First-principles data

MnCoNiTl in F-43m, on the lattice of MnCoNiSn by r2SCAN -> magnetization M 1.35 μB per atom
Rb₂CrF₅ in P4/mmm by PBEsol+SOC -> magnetization M 0.00 μB per atom
CuAgCoBr₄ in I-4 by PBEsol+SOC -> magnetization M 0.43 μB per atom
CoPt3O6 in Cmmm by LDA+U (remark: not the ground state) -> magnetization M 0.30 μB per atom